Computed values

With GGA-PBEsol, we obtain for Li3Tl [Fm-3m] (at 1.5 GPa) an electronic DOS in a window of about ±0.2 eV centered on the Fermi energy of 0.369 states/eV per atom and a mean magnitude of the group velocity on the Fermi surface of 8.809 10⁵ m/s.

Calculations on orthorhombic WCu4Al [Cmmm] with r²SCAN yield an electronic DOS in a window of about ±0.2 eV centered on the Fermi energy of 0.494 states/eV per atom, a ħω_p (directional average) of 4.505 eV and a direction-averaged ρλ of 11.34 10⁻¹⁶ Ω m².

With LDA (VWN), we obtain for cubic Cr3PtN [Pm-3m] (remark: not the ground state; doubtful) an electronic DOS in a window of about ±0.2 eV centered on the Fermi energy of 1.479 states/eV per atom.

With r2SCAN+rVV10, we obtain for hexagonal Sc2Cd [P6_3/mmc] an electronic DOS in a window of about ±0.2 eV centered on the Fermi energy of 0.534 states/eV per atom.

With GGA-PBEsol, we obtain for rhombohedral HgGa4P4Te [R3m] an electronic DOS in a window of about ±0.2 eV centered on the Fermi energy of 0.081 states/eV per atom.

Calculations on tetragonal PtLi2Cu4 [I4/mmm] with HSE yield an electronic DOS in a window of about ±0.2 eV centered on the Fermi energy of 0.236 states/eV per atom.

Calculations on TmBi2O4Br [P4/mmm] with r²SCAN yield an electronic DOS in a window of about ±0.2 eV centered on the Fermi energy of 0.650 states/eV per atom, a spin polarisation near the Fermi level of -100 % and a largest local magnetic moment (spin contribution) of 1.864 μ_B.

Calculations on orthorhombic YRhC2 [Amm2] (uniaxial strain ε = -2% along [010]) with LDA yield an electronic DOS in a window of about ±0.2 eV centered on the Fermi energy of 0.193 states/eV per atom.